According to r2SCAN, a freestanding NW (wire axis ∥ [111], D = 0.64 nm) of cubic rhodium silicide (RhSi) (P2$_1$3) (20 atoms per repeat, as Rh10Si10) has a mean bond-length relaxation (d$_{relaxed}$ − d$_{ideal}$)/d$_{ideal}$ from the ideal cut of -2.6 % and a greatest width of the nanowire between atomic centres of 4.8 Å.
According to ωB97M-V//r2SCAN+rVV10, the reaction Si-H* + ZrCl4 → Si-ZrCl3* + HCl (ligand exchange on a hydrogen-ended surface) on H-passivated Si(100)-(2×1), each dimer atom bonded to one H (1.18 nm² cell) (remark: not checked against measurements) has an E$_a$ from the adsorbed state of 1.79 eV, a transition-state energy relative to the separated reactants of 1.20 eV, a backward barrier from the adsorbed products of 0.26 eV and an overall energy barrier including desorption (largest rise from any state to a later one) of 1.96 eV.